First-principles data

Calculations on the reaction O-H* + O-Cu(hfac)* → (O)2Cu* + Hhfac (later ligand exchange; following O-H* + Cu(hfac)2 → O-Cu(hfac)* + Hhfac; the grafted Cu is bonded to one O and one OH of the surface) on amorphous SiO2 with 4.1 OH per nm² (1.45 nm² cell) with HSE06-D3(BJ)//r2SCAN+rVV10 (remark: r2SCAN+rVV10 missed its lab check on barriers; a higher saddle may lie on the way; a lower path may exist; may be largely strain; one patch of a glass that a learned potential made) yield an activation barrier of 1.39 eV, a reverse barrier (from the adsorbed products) of 0.37 eV and an overall barrier (largest rise from any state to a later one, desorption included) of 1.79 eV.
With RPBE//r2SCAN+rVV10, we obtain for the etch step (*Ge)2(*GeH)Ge(CH3) + HF(g) → (*Ge)2GeF(CH3) + *GeH2 (HF breaking the Ge-Ge dimer bond) on dimerized Ge(100)-(2×1) with one terminal Ge-H bond per dimer atom (supercell cross-section 1.28 nm²) (remark: r2SCAN+rVV10 missed its lab check on barriers) an activation barrier (from the adsorbed state) of 1.43 eV, a transition-state energy (relative to the separated reactants) of 1.43 eV and a reverse barrier of 1.32 eV.
With HSE06-D3(BJ)//r2SCAN+rVV10 with a ωB97M-V cluster correction, we obtain for the reaction N-H* + Al(NMe2)3 → N-Al(NMe2)2* + HNMe2 (first ligand exchange) on β-Si3N4(0001) with respective NH2 and NH surface densities of 6.0 and 6.0 nm⁻² (slab area 1.50 nm² per cell) (remark: r2SCAN+rVV10 missed its lab check on barriers) an activation barrier (from the adsorbed state) of 0.73 eV, a transition-state energy (relative to the separated reactants) of -0.71 eV and a reverse barrier (from the adsorbed products) of 1.26 eV.
With HSE06-D3(BJ)//r2SCAN+rVV10, we obtain for the reaction SiH3* → SiH* + H2(g) (elimination from an adsorbed fragment; the group's H leaves with one of its own H atoms) at the two atoms of one dimer (Si-SiH3 and Si-H) on hydrogen-passivated (2×1) reconstruction of the silicon (001) surface, outside the reaction site (periodic surface cell, 2.36 nm²) (remark: not checked against measurements) an activation barrier (largest rise from a minimum to a saddle) of 2.16 eV and a reverse barrier (largest rise from a minimum to a saddle) of 0.16 eV.